DFT (r2SCAN) gives Y5HfP6 [C2/m] an E_f of -1.80 eV atom⁻¹. DFT (r2SCAN) gives Ca2Ga3Ge [Cm] an E_f of -0.53 eV atom⁻¹. DFT (r2SCAN) gives LaPd2In3 [P6/mmm] an E_f of -0.70 eV atom⁻¹. r2SCAN+U predicts that Na2AgMnCl6 [P1] has an E_f of -1.47 eV atom⁻¹. r2SCAN+U+rVV10 predicts that MnF4 (manganese tetrafluoride) [P2_1/c] has an E_f of -2.42 eV atom⁻¹. In the lab, MnF4 (phase not stated) shows a formation enthalpy of -1108 kJ/mol (298 K). DFT (r2SCAN) gives Rh3PtSi2 [Pmc2_1] an E_f of -0.73 eV atom⁻¹. DFT (r2SCAN) predicts that Sc2ZrPt2 [P4/mbm] has an E_f of -1.01 eV atom⁻¹. r2SCAN+rVV10 gives C16H10AgClN2O4 [Pc] an E_f of 0.00 eV atom⁻¹.